Calculated properties

1. NaAgSe (No. 129), +1.5% (001) biaxial strain: r2SCAN meta-GGA energy relative to the unstrained cell 2.063 meV/atom, mean in-plane stress, positive in tension 0.868 GPa
2. TaPt3Se8 (P2/m), +3.6% biaxial strain in the (100) plane, other dimensions held: WC (remark: doubtful: the average over energy may be far from the value at the Fermi level itself, and can even change the other way) density of states within about 0.4 eV of the Fermi level 0.388 states/eV per atom